Computed values

We ran MACE-MPA-0 (machine-learned potential) on Be2HgZnSe4 (beryllium mercury zinc selenide) [Cm] (under +5.4% shear between [100] and [010]) and found that its E(ε) − E(0) is 4.586 meV/atom and its stress in shear is 1.234 GPa.
When intermetallic Pt5Pd [Cmmm] (under +3% shear between [001] and [100]) is calculated with PET-MAD-S 1.6 (machine-learned potential), the E(ε) − E(0) is 1.501 meV/atom and the stress in shear is 1.214 GPa.